DFT results

PBEsol predicts that a ZrPdSb$_{2}$(100) slab [P4/nmm, tetragonal] (6.3 Å film) has a γ$_{surf}$ of 1.10 J/m2.

SevenNet-0 (machine-learned potential) predicts that RuLi$_{3}$Na$_{2}$O$_{4}$ [C2, monoclinic] has a B$_{0}$ of 61 GPa.